First-principles data

HSE06 ΔSCF on r2SCAN geometries gives the Ti–Sc complex (Ti_Hf–Sc_Hf) in m-HfO2 (charge -1, atom: O with 1 Ti at 1.83 Å, 1 Sc at 2.15 Å and 1 Hf at 2.16 Å, 1.8 Å from the defect) (remark: such values missed their lab check) an O 1s BE shift referenced to the same crystallographic site in the pristine host of -0.23 eV and an O 1s core-level binding energy shift relative to the average over O sites in the perfect crystal of -0.49 eV.
HSE06 on r2SCAN geometries predicts that a Zn atom (bonded to 4 O; 3.78 Å from the defect) at interstitial H (charge -1; as a hydroxyl; nearest metals Zn at 2.4 Å, In at 2.5 Å, Zn at 2.6 Å, Zn at 3.0 Å and In at 3.0 Å) in a-InGaZnO (In:Ga:Zn = 2:1:2) (remark: such values missed their lab check; a learned potential made the glass; it may ionize in a larger cell; metals trap two of the electrons, and in HSE06 such forms are almost never as stable as charge +1; includes a lasting rearrangement of the glass) has a ⁶⁷Zn NQCC (C_Q) of -20.9 MHz.